gas-phase dissociation Mo(iPr)F5 → MoF5 + iPr by PBE0-D3(BJ)//ωB97X-D3(BJ) (remark: not checked against measurements) -> bond dissociation energy (BDE) at 0 K 0.99 eV